- antifluorite Li2Se in Fm-3m, element: Li: r2SCAN (remark: may include the filling of a band) binding energy E<sub>b</sub> of the least strongly bound lithium atom 3.38 eV, extraction voltage of the most weakly bound Li atom 3.38 V